Simulation summary

At the HSE06 ΔSCF on r²SCAN geometries level, Auᵢ in β-Si₃N₄ (charge -1, atom: Si with 4 N at 1.73 to 1.74 Å, 4.0 Å from the defect) (remark: such values missed their lab check; the frozen core may make Si's shifts 10 to 20% too large) shows a ΔEB(Si 2p) relative to the perfect crystal of -0.42 eV. At the HSE06 ΔSCF level, a Si atom (bonded to 1 N at 1.87 Å and 3 Si at 2.35 to 2.43 Å; 1.9 Å from the defect's centre; 2.3 Å into the Si from the interface) at an N dangling bond (backed by two Si) (charge +1; 0.7 Å into the Si from the interface) in a stack of Si₃N₄ on (001) silicon (remark: atoms' shifts narrowly missed their lab check; one small model of the interface; the frozen core made Si's shifts 12% too large in test molecules) shows a Si 2p XPS chemical shift from the mean binding energy inside the defect-free silicon of 1.44 eV.